Computed values

DD-PBE0 on HSE06 geometries run on wurtzite AlN, Ca(Al)-Mg(Al) associate, charge 0, spin 1, about Cs symmetry, nucleus: Al with 4 N at 1.83 to 1.92 Å, 1.92 Å from the atom with the most spin, mean of 2 alike (remark: the ground state is unsure; the isotropic part lacks core polarization) finished: isotropic ²⁷Al hyperfine coupling a = -13.4 MHz, axial ²⁷Al hyperfine coupling b (A∥ = a + 2b) = 0.41 MHz